Calculated properties

| compound | symmetry | case | functional | result |
|---|---|---|---|---|
| rhombohedral CsRbHCl | R3m | (0001) in-plane biaxial strain of +0.8% | LC-ωPBE | theoretical minimum direct energy gap 9.701 eV; energy relative to the unstrained structure 0.260 meV/atom; average in-plane stress (σ$_{xx}$ + σ$_{yy}$)/2 (tensile > 0) 0.147 GPa |
| Cs2PbF6 | P-3m1 | - | r2SCAN+rVV10 | ΔH$_{f}$ -2.7 eV/atom |
| beta-silver cadmium iodide | I$\bar{4}$2m | (100) in-plane biaxial strain of +1.2% | hybrid DFT (HSE06) | theoretical minimum direct energy gap 2.933 eV; energy relative to the unstrained structure 0.467 meV/atom; average in-plane stress (σ$_{xx}$ + σ$_{yy}$)/2 (tensile > 0) 0.155 GPa |
| tetragonal CuBiOTe | P4/nmm | under uniaxial strain of +0.75% in the [100] direction | r2SCAN+SOC | DOS near E$_{F}$ (about ±0.2 eV) 0.102 states/eV per atom |
| rhombohedral Sn$_{2}$AsS | R$\bar{3}$m | - | BEEF-vdW | theoretical E$_{gap}$ 0.0 eV |
| rhombohedral SrPbSe$_{2}$ | R$\bar{3}$m | - | HSE12 | theoretical minimum direct energy gap 2.351 eV |
| rhombohedral YScIn$_{2}$N$_{4}$ | R$\bar{3}$m | - | hybrid DFT (HSE06) | theoretical E$_{gap}$ 3.0 eV |
| tetragonal Fe$_{2}$CoPd$_{2}$Ni | P4mm | - | PBEsol+SOC | DOS near E$_{F}$ (about ±0.2 eV) 1.046 states/eV per atom; maximum local spin moment 2.905 μB; maximum absolute site-resolved orbital moment m$_{orb}$ 0.099 μB |
| rhombohedral ordered In$_{0.6}$Al$_{0.4}$P$_{0.4}$Sb$_{0.6}$ | R3m | - | DFT (LDA) | mean atomic volume 28 Å^3/atom |
| tetragonal SrRhAl$_{4}$Si$_{2}$ | P4/mmm | - | DFT (LDA) | theoretical E$_{gap}$ 0.0 eV |
| tetragonal Cs$_{5}$AgCl$_{4}$ | I4/mmm | - | r2SCAN+SOC | mean atomic volume 45 Å^3/atom |
| tetragonal BeZn$_{4}$S$_{5}$ | I$\bar{4}$m2 | (001) in-plane biaxial strain of +2.4% | HISS | lowest optical-branch frequency at the BZ center (negative for an imaginary mode) 77.10 cm-1 |